formula  symmetry  case  functional  result
AuBa4Se3  Pmmm  gold-197 Mössbauer spectra  r2SCAN+rVV10  quadrupole splitting (Au) -1.48 mm/s; field gradient Vzz (Au) -13.4 ×10²¹ V/m²; field gradient's asymmetry (Au) 0.52
IrLiO6Y2  P2_1/c  -  r2SCAN  field gradient Vzz (Ir) 24.6 ×10²¹ V/m²; field gradient's asymmetry (Ir) 0.27; quadrupole coupling size (Ir) 485 MHz; highest NQR line (Ir) 245 MHz